First-principles data

PBE gives baddeleyite (zirconia) (-1.6% isotropic strain within the (100) plane) a largest Zr–ligand distance in the first coordination shell of 2.255 Å and an ε_zz (z normal to the (100) plane) of 1.204 %.
LDA gives tetragonal Pd2CoFe2 (I4mm, tetragonal) (in the Fe2CoNi2 lattice) a theoretical bandgap energy of 0.00 eV.
LDA predicts that monoclinic Pd2RhIr (C2/m, monoclinic) has a mean density of states in a window of roughly ±0.2 eV centred on E_F of 1.444 states/eV per atom and a Fermi velocity averaged over the Fermi surface of 3.455 10⁵ m/s.
PBEsol gives cubic NaGe3 (Pm-3m, cubic) (remark: doubtful) a Fermi velocity averaged over the Fermi surface of 7.335 10⁵ m/s.